Calculated properties

At the r²SCAN+U+rVV10 level, Cu5O2(PO4)2 (P-1) shows a D_calc of 4.89 g/cc.
According to r2SCAN, BiCu3Se4 (I-42m) has a D_calc of 6.37 g/cc, an energy relative to the most stable decomposition products of 38 meV atom⁻¹, a cohesive energy (E_coh) of 3.24 eV atom⁻¹ and a D(E_F) of 0.56 per eV per atom.